r2SCAN+rVV10 run on OH-terminated α-cristobalite SiO2(101) with 4.9 single Si-OH groups per nm², band of the O-H stretch of weakly hydrogen-bonded OH bonded to Si (the higher in wavenumber of 2 such; 2 modes per cell) at the reacting site before the step O-H* + SiMe3(NMe2) → O-SiMe3* + HNMe2, cell area 1.6 nm² (remark: such values missed their lab check in r2SCAN+rVV10) finished: ω_harm (intensity-weighted mean) = 3773 1/cm, harmonic vibrational frequency upon H-to-D isotopic substitution = 2748 1/cm